Simulation summary

We ran dielectric-dependent r²SCAN hybrid on r²SCAN geometries on the 60° perfect dislocation in Ge (Fd-3m) (Burgers vector 1/2⟨110⟩, line along ⟨110⟩, glide plane (111), core structure: shuffle set, reconstructed, split or spread over 6 Å, dipole array with cores 18 Å apart) (remark: not checked against measurements; the cell has little or no gap, so it may not be converged; a split core, whose energy depends on the cell; an electronic state is unsure) and found that its E/L (core + elastic) is 1.006 eV/Å.
When the Frank partial at the edge of a vacancy-type faulted loop in ZnS (F-43m) (b = 1/3⟨111⟩, line direction ⟨110⟩, stacking fault on (111), lowest-energy core structure found, dislocation dipole array with core separation 19 Å) is calculated with HSE06 on r²SCAN geometries (remark: not checked against measurements), the total energy per unit length of dislocation line, E_core + E_el + E_SF, S/Zn core average is 1.031 eV/Å.
When the 30° partial dislocation of Shockley type in InP (F-43m) (Burgers vector 1/6⟨112⟩, line along ⟨110⟩, glide plane (111), core structure: glide set, with its core atoms paired along the line, dipole array with cores 20 Å apart) is calculated with dielectric-dependent r²SCAN hybrid on r²SCAN geometries (remark: not checked against measurements), the total energy per unit length of dislocation line, E_core + E_el + E_SF, In/P core average is 0.354 eV/Å.
We ran HSE06 on r²SCAN geometries on the undissociated screw dislocation in Si (Fd-3m) (b = 1/2⟨110⟩, line direction ⟨110⟩, lowest-energy core found, periodic dislocation dipole, core separation 19 Å) (remark: not checked against measurements; a split core, whose energy depends on the cell; the lowest core is split in two, so its energy depends on the cell) and found that its E/L (core + elastic) is 0.846 eV/Å.
When the undissociated screw dislocation in AlP (F-43m) (Burgers vector 1/2⟨110⟩, line along ⟨110⟩, core structure: shuffle set, in the middle of a six-membered ring, dipole array with cores 19 Å apart) is calculated with HSE06 on r²SCAN geometries (remark: not checked against measurements), the E/L (core + elastic) is 0.869 eV/Å.
We ran r²SCAN on PBEsol geometries on the 1/3⟨11-20⟩(0001) edge dislocation in Ru (P6₃/mmc) (b = 1/3⟨11-20⟩, line direction ⟨1-100⟩, slip plane (0001), dislocation dipole array with core separation 23 Å) (remark: not checked against measurements) and found that its E/L (core + elastic) is 2.096 eV/Å.
When the basal 30° Shockley partial in SiC (P63mc) (4H polytype, Burgers vector 1/3⟨1-100⟩, line along ⟨11-20⟩, glide plane (0001), core structure: glide set, with its core atoms paired along the line, dipole array with cores 17 Å apart) is calculated with dielectric-dependent r²SCAN hybrid on r²SCAN geometries (remark: not checked against measurements), the total energy per unit length of dislocation line, E_core + E_el + E_SF, C/Si core average is 1.050 eV/Å.
When the Frank partial at the edge of a vacancy-type faulted loop in AlSb (F-43m) (b = 1/3⟨111⟩, line direction ⟨110⟩, stacking fault on (111), lowest-energy core structure found, dislocation dipole array with core separation 18 Å) is calculated with dielectric-dependent r²SCAN hybrid on r²SCAN geometries (remark: not checked against measurements; a split core, whose energy depends on the cell), the total energy per unit length of dislocation line, E_core + E_el + E_SF, Al/Sb core average is 0.786 eV/Å.
We ran HSE06 on r²SCAN geometries on the undissociated screw dislocation in CdTe (F-43m) (Burgers vector 1/2⟨110⟩, line along ⟨110⟩, core structure: shuffle set, in the middle of a six-membered ring, dipole array with cores 23 Å apart) (remark: not checked against measurements) and found that its E/L (core + elastic) is 0.371 eV/Å.
When the extrinsic Frank partial in C (Fd-3m) (Burgers vector 1/3⟨111⟩, line along ⟨110⟩, fault plane (111), core structure: 5/7 ring, with every atom fourfold, dipole array with cores 13 Å apart) is calculated with dielectric-dependent r²SCAN hybrid on r²SCAN geometries (remark: not checked against measurements), the E_core + E_el + E_SF per unit length of dislocation is 3.989 eV/Å.
We ran HSE06 on r²SCAN geometries on the 30° partial dislocation of Shockley type in ZnSe (F-43m) (b = 1/6⟨112⟩, line direction ⟨110⟩, slip plane (111), lowest-energy core found, periodic dislocation dipole, core separation 19 Å) (remark: not checked against measurements) and found that its total energy per unit length of dislocation line, E_core + E_el + E_SF, Se/Zn core average is 0.299 eV/Å.
We ran r2SCAN on the threading edge (a-type) dislocation in AlN (P63mc) (Burgers vector 1/3⟨11-20⟩, line along [0001], glide plane (1-100), core structure: open 10 ring, dipole array with cores 18 Å apart) (remark: not checked against measurements) and found that its E/L (core + elastic) is 2.814 eV/Å, its prelogarithmic energy factor is 0.867 eV/Å and its dislocation formation volume per unit length is 4.0 Å³/Å.
We ran LAK on r²SCAN geometries on the threading mixed (a+c) dislocation in InN (P63mc) (Burgers vector 1/3⟨11-23⟩, line along [0001], glide plane (1-100), lowest core structure found, dipole array with cores 19 Å apart) (remark: not checked against measurements; the cell has little or no gap, so it may not be converged; the lowest core is split in two, so its energy depends on the cell) and found that its average dislocation energy per unit length for two non-identical cores, core and elastic terms included is 2.603 eV/Å.
We ran LAK on r²SCAN geometries on the Lomer dislocation in InAs (F-43m) (Burgers vector 1/2⟨110⟩, line along ⟨110⟩, glide plane (001), core structure: 5/7 ring, dipole array with cores 21 Å apart) (remark: not checked against measurements; the cell has little or no gap, so it may not be converged; the crystal between the cell's cores is strongly sheared) and found that its E_core + E_el per unit length, mean of As and In cores is 0.874 eV/Å.
When the edge dislocation with b ∥ ⟨100⟩ in Mo (Im-3m) (⟨100⟩(011) slip system, dislocation line along ⟨011⟩, dipole array with a core–core distance of 20 Å) is calculated with RPBE on PBEsol geometries (remark: not checked against measurements), the E/L (core + elastic) is 2.351 eV/Å.
We ran dielectric-dependent r²SCAN hybrid on r²SCAN geometries on the threading screw (c-type) dislocation in GaN (P63mc) (Burgers vector [0001], line along [0001], core structure: double 6 ring, with bonds between like atoms, dipole array with cores 19 Å apart) (remark: not checked against measurements) and found that its E/L (core + elastic) is 3.794 eV/Å.
When the threading screw (c-type) dislocation in ZnO (P63mc) (Burgers vector [0001], line along [0001], lowest core structure found, dipole array with cores 19 Å apart) is calculated with HSE06 on r²SCAN geometries (remark: not checked against measurements; the double 6 ring is named only for its starting structure), the E/L (core + elastic) is 1.840 eV/Å.
When the extrinsic Frank partial in BP (F-43m) (b = 1/3⟨111⟩, line direction ⟨110⟩, stacking fault on (111), lowest-energy core structure found, dislocation dipole array with core separation 16 Å) is calculated with HSE06 on r²SCAN geometries (remark: not checked against measurements; the cell has little or no gap, so it may not be converged), the total energy per unit length of dislocation line, E_core + E_el + E_SF, B/P core average is 2.260 eV/Å.
When the undissociated screw dislocation in BAs (F-43m) (b = 1/2⟨110⟩, line direction ⟨110⟩, lowest-energy core found, periodic dislocation dipole, core separation 17 Å) is calculated with dielectric-dependent r²SCAN hybrid on r²SCAN geometries (remark: not checked against measurements; a split core, whose energy depends on the cell; the lowest core is split in two, so its energy depends on the cell), the E/L (core + elastic) is 1.423 eV/Å.
We ran r²SCAN on PBEsol geometries on the 1/2⟨110⟩ 60° dislocation in Cu (Fm-3m) (Burgers vector 1/2⟨110⟩, line along ⟨110⟩, glide plane (111), dipole array with cores 22 Å apart) (remark: not checked against measurements) and found that its E/L (core + elastic) is 0.540 eV/Å.
We ran RPBE on PBEsol geometries on the edge dislocation with b ∥ ⟨100⟩ in W (Im-3m) (⟨100⟩(011) slip system, dislocation line along ⟨011⟩, dipole array with a core–core distance of 20 Å) (remark: not checked against measurements) and found that its E/L (core + elastic) is 2.831 eV/Å.
When the 90° partial dislocation of Shockley type in ZnTe (F-43m) (b = 1/6⟨112⟩, line direction ⟨110⟩, slip plane (111), lowest-energy core found, periodic dislocation dipole, core separation 20 Å) is calculated with dielectric-dependent r²SCAN hybrid on r²SCAN geometries (remark: not checked against measurements; the cell has little or no gap, so it may not be converged; an electronic state is unsure), the total energy per unit length of dislocation line, E_core + E_el + E_SF, Te/Zn core average is 0.456 eV/Å.
We ran HSE06 on r²SCAN geometries on the 60° perfect dislocation in AlAs (F-43m) (Burgers vector 1/2⟨110⟩, line along ⟨110⟩, glide plane (111), core structure: glide set, with a 5/7 ring and a single period, dipole array with cores 20 Å apart) (remark: not checked against measurements) and found that its E_core + E_el per unit length, mean of Al and As cores is 1.023 eV/Å.
We ran r²SCAN on RPBE geometries on the mixed-character (71°) 1/2⟨111⟩ dislocation in Fe (Im-3m) (b = 1/2⟨111⟩, line direction ⟨111⟩, slip plane (110), periodic dislocation dipole, core separation 21 Å) (remark: not checked against measurements) and found that its E/L (core + elastic) is 0.950 eV/Å.